Computed values

We ran AM05 on PbSnAg2Br6 (Cm) and found that its computed bandgap energy is 2.31 eV.
We ran DFT-LDA on Nb4Au (Fmmm) and found that its computed bandgap energy is 0.00 eV.
When ordered Hf0.5Zr0.5AsS (Imm2) is calculated with r²SCAN+SOC, the computed bandgap energy is 0.00 eV.
We ran r²SCANh on Mg4ZnO5 (R-3m) (-1.6% biaxial strain in the (0001) plane) and found that its computed bandgap energy is 5.28 eV.
When CuTi3 (Pm-3n) is calculated with HISS+SOC, the computed bandgap energy is 0.00 eV.
When Cd2AgSc (Fm-3m) (+0.8% biaxial strain in the (111) plane) is calculated with r²SCAN, the computed bandgap energy is 0.00 eV.
We ran HISS on ZnPt2Ga (I4/mmm) and found that its computed bandgap energy is 0.00 eV.
When SiGe (Imm2) (-2.4% biaxial strain in the (001) plane, other dimensions held) is calculated with GW (G0W0@r²SCAN), the computed bandgap energy is 0.57 eV. Experiment gives Si0.5Ge0.5 (alloy, amorphous) an optical gap of 1.45 eV (film, hydrogenated a-Si,Ge:H, about 50 at.% Ge, glow discharge, Tauc plot).
When ordered K0.5Rb1.5PdH2 (Amm2) (-2.4% uniaxial strain along [010]) is calculated with DD-RSH-CAM, the computed bandgap energy is 2.27 eV.
We ran HSE on In2Ir3Zr2 (R-3m) and found that its computed bandgap energy is 0.00 eV.
When ordered BeGe0.5Si0.5P2 (I-4) is calculated with GW (G0W0@r²SCAN), the computed bandgap energy is 1.80 eV.
When NaH3N3C3O3Cl (R3m) (-2.25% biaxial strain in the (0001) plane, other dimensions held) is calculated with evGW@r²SCAN (remark: doubtful: the step to a band edge, which was taken from another method's bands, may not hold here), the computed bandgap energy is 9.47 eV.
When HfSe (P63/mmc) is calculated with DFT-LDA, the computed bandgap energy is 0.00 eV.
We ran HSE on Ni2B (I4/mcm) (-1% biaxial strain in the (001) plane) and found that its computed bandgap energy is 0.00 eV. As measured, unstrained Ni2B (I4/mcm) has a band gap of 0 eV (metallic, no gap).
When SnCuHf (F-43m) is calculated with vdW-DF3-opt1, the computed bandgap energy is 0.00 eV.
When Al2AgRu2Ti (Cmmm) is calculated with GGA-PBEsol, the computed bandgap energy is 0.00 eV.
When HfRu2B2 (I4/mmm) is calculated with r²SCAN-L, the computed bandgap energy is 0.00 eV.
We ran GGA-PBEsol on NiAu2CuSn2 (Immm) (at 16 GPa) and found that its computed bandgap energy is 0.00 eV.
When PtTiS2Se2 (P-3m1) (at 1.5 GPa) is calculated with HSE06+D3(BJ), the computed bandgap energy is 0.00 eV.
When sodium tetraselenophosphate (Pmn21) (on the lattice of Ag3PSe4) is calculated with HSE, the computed bandgap energy is 2.46 eV.
We ran HSE03 on NiPt2Fe (P4/mmm) (+1% biaxial strain in the (001) plane) and found that its computed bandgap energy is 0.00 eV.
When LiBa2O2Br (R-3m) is calculated with HISS+SOC, the computed bandgap energy is 4.74 eV.
When C6Br4O6Ru2 (C2/m) (at 1 GPa) is calculated with DSH, the computed bandgap energy is 5.10 eV.
When rock-salt zirconium(IV) carbide (Fm-3m) (+1.5% biaxial strain in the (110) plane) is calculated with r²SCAN, the computed bandgap energy is 0.00 eV.
When PdGeS4 (C2/m) is calculated with HSE06+D3(BJ), the computed bandgap energy is 1.15 eV.
When SnSi2O6 (Ima2) is calculated with HSE, the computed bandgap energy is 5.20 eV.
When AlAuS2 (C2) is calculated with HSE, the computed bandgap energy is 2.22 eV.
When ordered Mo2Si0.25Ge0.75 (P422) is calculated with r²SCAN-L, the computed bandgap energy is 0.00 eV.
When VW2C2Si (Amm2) is calculated with PBEsol+DMFT, the computed bandgap energy is 0.00 eV.
When AlGa6N7 (I-4m2) is calculated with r²SCAN, the computed bandgap energy is 2.44 eV.
We ran WC on VZrCSi (P-3m1) and found that its computed bandgap energy is 0.00 eV.
We ran HSEsol on Y5Ge (C2/m) and found that its computed bandgap energy is 0.00 eV.